DFT-PBEsol predicts that a neutral N vacancy (V_N) (site 3 of 6) in In2Ga3AlN6 (P3m1) (supercell size: 48 atoms) (remark: doubtful) has a total magnetization of the cell of 0.250 μB and a largest on-site spin moment of 0.010 μB. PBE+D3(BJ) gives a Bi dopant on a Te site (Bi_Te) in In4TeSeS2 (R3m) (1 of 4 replaced) (remark: doubtful: the moment doesn't fit the electron count, so bands are partly filled on this k-mesh) a total magnetization of the cell of 0.631 μB and a largest on-site spin moment of 0.174 μB.